Calculated properties

According to HISS, interstitial hydrogen near the interface between amorphous Al2O3 and monolayer WSe2 (site in a-Al2O3 at 3.3 Å from interface no. 2, bound to 1 O in the +1 state and to 2 Al in the -1 state) (remark: one site in one model; includes a wider rearrangement of the stack; the same calculation in HSE06 missed its lab check) has a transition level above valence band of monolayer WSe2 (+1/-1) of 1.45 eV.